Simulation summary

monoclinic HfNb5C4 [C2/m] was studied in mBEEF, where its electronic DOS in a window of about ±0.2 eV centered on the Fermi energy equals 0.383 states/eV per atom.